Simulation summary

Calculations on the reaction WOCl3(g) + e⁻ → WOCl2⁺(g) + Cl(g) + 2e⁻ with CCSD(T)//ωB97X-D3(BJ) (remark: not checked against measurements; some of this molecule's thresholds have a large triples correction) yield a thermodynamic energy threshold E_thr at 0 K of 12.41 eV.
Calculations on the gas-phase dissociative ionization e⁻ + Zn(CH2Ph)Cl → Zn(CH2Ph) + Cl⁺ + 2 e⁻ with ωB97M-V//ωB97X-D3(BJ) (remark: not checked against measurements) yield a thermodynamic energy threshold E_thr at 0 K of 17.57 eV.